a-InGaZnO (In:Ga:Zn = 1:2:1), O atom (bonded to 2 In and 1 Zn; 3.03 Å from the defect) at an O vacancy (charge +2; the missing O was bonded to 2 In, 1 Ga and 1 Zn; nearest metals In at 2.3 Å, In at 2.5 Å, Ga at 2.5 Å, Zn at 2.5 Å and In at 3.3 Å) by DFT (r2SCAN) (remark: not checked against measurements; a learned potential made the glass; without the cell's charged background, about 0.2 eV higher per unit of positive charge; with the core hole its sign may differ) → ΔEB(O 1s, initial state) with respect to the pristine-film O average -0.20 eV, initial-state O 1s core-level binding energy shift relative to the same atom in the defect-free structure 0.45 eV
polar orthorhombic (Pca21) ZrO2 with Ba on 6.25% of the cation sites and Nb on 12.5% of the cation sites, cell and ions relaxed to zero stress, single Zr26Nb4Ba2O64 SQS cell by r2SCAN+rVV10 → average effective coordination number of Nb 6.3, mean bond distance of Nb to its bonded neighbours 2.040 angstrom, average effective coordination number of Zr 6.6, mean bond distance of Zr to its bonded neighbours 2.145 angstrom, average effective coordination number of Ba 6.8, mean bond distance of Ba to its bonded neighbours 2.517 angstrom